First-principles data

Calculations on the Y-Cu-Sn compound Y₁₂Cu₅Sn [Immm, no. 71] with Meep, on r2SCAN yield a contrast of the mask's dense lines of 94.6 % and a mask's difference in best focus between two pitches of 12.3 nm.
With r2SCAN+D4, we obtain for Bi2As2O5S [P-1] a bulk modulus of 39 GPa.
Calculations on the (310) facet of ZnBe₂O₃ (zinc beryllium oxide) [Cmc2₁, no. 36] with r2SCAN meta-GGA yield a surface energy of 1.37 J/m².
Calculations on Ti2RuO6 [P42/mnm] with HSE06 hybrid DFT yield a theoretical band gap of 2.04 eV.